Computed values

Q: What does r²SCAN+rVV10 give for a surface N atom (bonded to 3 Si; 2.1 Å below the adsorbate-free surface's top heavy atom) beside reacted AlMe3 (split into CH3Al (on N) and 2 × CH3 (on Si)) on bare (10-10) face of beta-Si3N4 (adsorbed at a surface density of 0.76 × 10¹⁴ per cm²) (remark: other products may be lower)?
A: The distance from N to its nearest bonded Si neighbour is 1.71 angstrom and the maximum N–Si bond length is 1.74 angstrom.